Simulation summary

Formula & Symmetry & System & Method & net p-electron spin within the atom's projector augmented-wave sphere [electrons] \\
\hline
monoclinic HfO2 & P21/c & Lu on Hf's site next to Ti on Hf's site, charge +2, spin 3/2, about C1 symmetry, nucleus: O with 2 Hf at 2.17 to 2.19 Å, 1 Ti at 2.21 Å and 2 O at 2.47 to 2.48 Å, 2.47 Å from the atom with the most spin & DFT-HSE06 & 0.647 \\